Formula; Space group; System; Method; Remark; Substitution energy [eV]
AlGaCl6; -; Zn substituting for Ga in a sheet, 1 in 4; DFT-PBEsol; -; 2.13
In2GaAlO6; R3; Pb substituting for Ga, 1 in 4; DFT-PBE; doubtful; 3.60